[r2SCAN+rVV10] bare GaN (10-10) substrate, Br atom (bonded to H, and to Ga of the surface) of intact adsorbed HBr, θ = 1.01 nm⁻² (remark: at best metastable, as a reacted form is lower): bond length Br-H = 1.44 Å, bond length Br-Ga (to the surface) = 2.71 Å, height above the adsorbate-free surface's top heavy atom = 2.2 Å